compound  space group  functional  average volume per atom [Å^3/atom]
Cu2Te  No. 129  vdW-DF3-opt2  17.1